crystal & symmetry & system & theory & remark & result \\
\hline
Hf₂SnGeO₈ & Cmm2 & - & PBEsol & - & average volume per atom 11.6 Å^3/atom \\
Cs₂BrClF₄ & P2/m & - & r2SCAN & - & E_form -1.89 eV/atom \\
InGaAl₂N₄ & P-42m & (001) biaxial strain, ε = -1% & PBEsol & - & average volume per atom 11.7 Å^3/atom \\
SrV₂O₆ (strontium metavanadate) & C2/m & - & PBEsol & doubtful & hole conductivity effective mass (directional harmonic mean) 7.282 m₀ \\